Simulation summary

Formula, Space group, Case, Method, Remark, Result
"hydroxylated monoclinic ZrO2(-111) surface bearing 2.3 terminal OH, 2.3 bridging OH and 2.3 H2O per nm²", -, "reaction O-H* + Si2Cl6 → O-Si(SiCl3)Cl2* + HCl (first ligand exchange; SiCl3 = trichlorosilyl), 1.33 nm² cell", HSE06-D3(BJ)//r2SCAN+rVV10, r2SCAN+rVV10 missed its lab check on barriers; a higher saddle may lie on the way; other bonds change too; the saddle covers only a later part of the step, "energy barrier from the path's initial state 0.37 eV; ΔETS (vs. separated reactants) -1.44 eV; overall barrier height including desorption, max(Ej − Ei) over all states i and later states j 0.85 eV"
CH3OH* → CH2OH* + H* on Cp-precovered Rh(211) (1.7 Cp/nm²), -, 1.78 nm² cell, RPBE//rev-vdW-DF2, the search may have missed a lower arrangement of the layer; any barrier to entering the layer is left out, "transition-state level on the energy profile, with the gas-phase reactant as zero 0.71 eV"
the reaction Al(CH3)2ClF* → Al(CH3)ClF* + CH3* on Al-terminated D023-ZrAl3(110), -, -, RPBE//rev-vdW-DF2, -, activation energy (Ea) relative to the adsorbed reactant state 1.08 eV
the reaction Al(CH3CH(CH2)CH3)2(Me-amd)* → Al(CH3CH(CH2)CH3)2* + Me-amd* on Al-terminated NiAl(100), -, "Me-amd: N,N'-dimethylacetamidinate", r2SCAN+rVV10//rev-vdW-DF2, this method puts whole depositions too far uphill, reaction energy at infinite separation of the adsorbed species -0.09 eV
otherwise H-terminated diamond(001)-(2×1) surface, -, "reaction NH3(g) → NH2* + H* (dissociative adsorption) at the two atoms of one dimer (bare C and bare C), 1.01 nm² cell", r2SCAN+rVV10, -, "zero-point energy correction to the activation energy from the adsorbed state 0.05 eV; difference in zero-point energy between the transition state and the separated reactants 0.08 eV; ΔZPE_ads before reaction 0.03 eV; ZPE correction to the reaction energy, separated reactants → product 0.15 eV"
a-HfO2 between two Ti3AlC(001) contacts, -, O atom (bonded to 1 Ti at 2.00 Å and 2 Hf at 2.00 to 2.04 Å; 4.1 Å from the defect's centre; 2.0 Å into the amorphous HfO2 from the electrode's outer plane) at a C vacancy (2.0 Å into the electrode from the electrode's outer plane) in a stack, r2SCAN ΔSCF, atoms' shifts narrowly missed their lab check; one small model of the interface; the stack's own moments are left out; the oxide's binding energies are probably too high, "O 1s XPS peak position in binding energy (EF = 0, calibrated to one measured peak) 530.83 eV"
V solute atom at a CSL interface of Cu(111) and Ru(0001), -, "one solute atom per 0.72 nm², matched at 13:12 surface cells, rotated by 16.1°, Ru strained by -2.7% and -2.7%", r²SCAN, "this method missed its lab check; an idealized interface, with no sites tried inside the Ru; the conductor would break within itself first", "change in Griffith work of interfacial separation per solute atom (Rice-Wang, negative if embrittling), solute on the ruthenium fracture surface 0.39 eV; segregation-induced change in ideal work of fracture per unit area, solute ending up on the Ru fracture surface 0.09 J/m2"
NbN, P-6m2, "Ca migration by the vacancy mechanism, on Nb's site, paired with a vacancy of Nb", PBEsol on r2SCAN geometries, the same calculation in r2SCAN missed its lab check; a structure wasn't relaxed in its final electronic state, activation energy for diffusion with a frozen-in vacancy concentration 2.43 eV
"W(110) slab, initially bare, with Br surface coverage of 14.2 atoms per square nanometre", -, 0.85 nm² cell, r2SCAN+rVV10, "a rebuilt layer, which a real surface needn't reach; from a provisional projection", "pre-modification mean ICOHP of the W-W back bonds that survive, at surface W that becomes bonded to 2 added Br -2.60 eV; mean ICOHP of the intact W–W back bonds after modification, for surface W bonded to 2 added Br -2.48 eV"
hydroxylated β-Ga2O3(010) with 5.8 terminal and 5.8 bridging OH/nm², -, "reaction OH* + N2H4 → NHNH2* + H2O (surface group's replacement), 1.37 nm² cell", ωB97M-V//r2SCAN+rVV10, not checked against measurements; the barrier may be largely the molecule's release from another site, activation energy from the adsorbed state 1.23 eV; energy of the transition state above the separated reactants -0.24 eV; reverse activation barrier measured from the adsorbed final state 0.06 eV
amorphous GeS2, -, "one Kr atom, at one cell's bottleneck, centred 2.36 Å from the nearest atom of the undisturbed glass, closest contact Kr to S 3.19 Å", transition-state theory on r2SCAN+rVV10, not checked against measurements; a learned potential made the glass; what the saddle joins is unconfirmed; the barrier is only a lower bound for its path; uncertain by an order of magnitude or more; a real film may be far more permeable, decadic logarithm of the gas permeability coefficient in mol·m⁻¹·s⁻¹·Pa⁻¹ for that cell at infinite dilution and 25 °C -28.1; decadic logarithm of the gas permeability coefficient in mol·m⁻¹·s⁻¹·Pa⁻¹ for that cell at infinite dilution and 200 °C -22.9; decadic logarithm of the gas permeability coefficient in mol·m⁻¹·s⁻¹·Pa⁻¹ for that cell at infinite dilution and 400 °C -20.3
isolated system of one neutral osmium atom and one neutral thallium atom, -, "lowest electronic state found, relative to the separate atoms", scalar-relativistic MP2, "not checked against measurements; lacks spin-orbit coupling, which matters here; less sure, as one determinant describes the pair poorly", interaction energy at a separation of 1.6 Å 26.57 eV; interaction energy at a separation of 1.8 Å 10.35 eV; interaction energy at a separation of 2.2 Å 0.049 eV
germanium (Ge), -, "substitutional ruthenium (Ru_Ge), at the measured lattice, charge -1, spin 1/2, about C3v symmetry, nucleus: Ge with 4 Ge at 2.44 to 2.45 Å, 10.16 Å from the atom with the most spin, mean of 3 alike", DD-PBE0 on HSE06 geometries, sensitive to the k-mesh, spin density integrated over the atom's Voronoi cell 0.009 electrons
reaction 21/2 ScSi(s) + Sc(Me-amd)Cp2(g) → 19/2 ScH2(s) + 2 ScN(s) + 21/2 SiC(s) + 7/2 C(s), -, "Me-amd: N,N'-dimethylacetamidinate", RPBE//rev-vdW-DF2, "this method missed its lab check, putting depositions too far uphill", "electronic energy of reaction -5.65 eV; free energy of reaction, ΔGr, at 200 °C and a partial pressure of 1 bar for each gas -4.78 eV; free energy of reaction, ΔGr, at 300 °C and a partial pressure of 1 bar for each gas -4.20 eV; free energy of reaction, ΔGr, at 400 °C and a partial pressure of 1 bar for each gas -3.63 eV"
reaction Cu(hfac)(cod)* → Cu(cod)* + hfac* on Al/Cu-terminated θ-CuAl2(101), -, "cod: 1,5-cyclooctadiene, hfac: hexafluoroacetylacetonate", optB88-vdW//rev-vdW-DF2, the same calculation in rev-vdW-DF2 missed its lab check; it probably has a faster way to split, "activation energy (Ea) relative to the adsorbed reactant state 0.30 eV; transition-state level on the energy profile, with the gas-phase reactant as zero -2.39 eV"
N substituting for O near the a-HfO2/a-In3GaZn2O8 interface, -, "0.5 Å into the amorphous In3GaZn2O8 from interface 1, at a site bonded to 1 Ga + 1 Hf + 1 Zn", r²SCAN, one site in one model; the glass itself may hold the carrier; includes a wider rearrangement of the stack; the same calculation in HSE06 missed its lab check, thermodynamic charge-state transition energy (0/-1) measured from the valence band top of amorphous In3GaZn2O8 1.00 eV
MoO2I2(a) → MoOI2(a) + O(a) on the Mo(110) surface with a preadsorbed hydrogen density of 10.7 atoms/nm², -, 1.12 nm² cell, optB88-vdW//rev-vdW-DF2, the same calculation in rev-vdW-DF2 missed its lab check on clean surfaces' barriers; it may split as it lands, activation energy (Ea) relative to the adsorbed reactant state 0.23 eV
zircon-type hafnium orthosilicate, -, "interstitial hydrogen atom neighboring titanium at the hafnium position (H_i–Ti_Hf), in its lowest form at each charge", DD-r2SCAN, the supercell may bias an open shell's anisotropy; not checked against measurements, "biaxial strain coefficient of the formation energy, (001) plane, tensile strain positive, charge state q = 0 -13 meV/%; lowest slope of formation energy vs. tensile strain among defect orientations, uniaxial stress along [100], charge 0 -30 meV/%; strain derivative of the defect formation energy for uniaxial stress along [100] (tensile strain positive), charge state 0, maximum over defect orientations 18 meV/%"
a-InGaZnO (In:Ga:Zn = 1:2:1), -, H on metal at an O vacancy holding two H (charge 0), r²SCAN, "such values missed their lab check, which had only other elements; a learned potential made the glass; some sites include a lasting rearrangement of the glass", "mean magnitude of the ²H quadrupolar coupling constant C_Q over 16 sites 0.068 MHz; magnitude of the ²H NQCC C_Q, lowest of 16 sites 0.040 MHz; maximum magnitude of the ²H quadrupolar coupling constant C_Q over 16 sites 0.100 MHz; site-to-site variation in the absolute ²H quadrupole coupling constant C_Q (1σ, 16 sites) 0.018 MHz; mean abs(C_Q) of ²H over 6 sites coordinated by 1 Ga and 1 Zn 0.077 MHz; mean abs(C_Q) of ²H over 3 sites coordinated by 1 In and 1 Ga 0.061 MHz"
4H-SiC, P63mc, "Be on Si's site next to interstitial F, 4H polytype, charge 0, spin 1/2, on the hexagonal site of Si, about Cs symmetry, nucleus: Si with 4 C at 1.84 to 1.89 Å, 1.84 Å from the atom with the most spin", PBEsol on HSE06 geometries, -, spin density integrated over the atom's Voronoi cell 0.014 electrons
zirconium monocarbide (ZrC), "Fm-3m, no. 225", "tantalum diffusion via vacancies, on Zr's site, paired with a vacancy of Zr", PBEsol on r2SCAN geometries, the same calculation in r2SCAN missed its lab check; a lower path may be missing, activation energy for diffusion with a frozen-in vacancy concentration 5.41 eV
H:Si0.5Ge0.5(100)-(2×1) with both atoms of every dimer singly H-terminated, -, "C atom (in C2H5Zn; bonded to 2 H, C and Zn) of the adsorbed product of the step Si-H* + ZnEt2 → Si-ZnEt* + C2H6, coverage 0.82 per nm²", r2SCAN ΔSCF on r2SCAN+rVV10 geometries, "its lab check passed, but had no case like this; one random arrangement of the alloy; the product may have lower forms", binding energy Eb of the carbon 1s level with respect to the vacuum level of the surface without adsorbates (calibrated to one measured line) 288.36 eV
"hydroxylated monoclinic HfO2(-111), with 2.3 terminal OH and 2.3 bridging OH per nm²", -, "Cl atom (bonded to P, and to Hf of the surface; one of 2 alike) of intact adsorbed PCl3, coverage 0.76 per nm²", HSE06 ΔSCF on r2SCAN+rVV10 geometries, "its lab check passed, but had no case like this; at best metastable, as a reacted form is lower", binding energy Eb of the chlorine 2p3/2 level with respect to the vacuum level of the surface without adsorbates (calibrated to one measured line) 205.56 eV
SiH3Cl adsorbed on Ni-terminated δ-Ni2Si(100) (axes b < a < c) precovered with 2.9 PF3 per nm², -, 1.05 nm² cell, rev-vdW-DF2, an adsorbed state may be short-lived; it may split as it lands, net atoms-in-molecules (AIM) charge of the adsorbate 0.02 e; ΔWF on adsorption 0.04 eV; top harmonic vibrational frequency of the adsorbed species 2180 cm⁻¹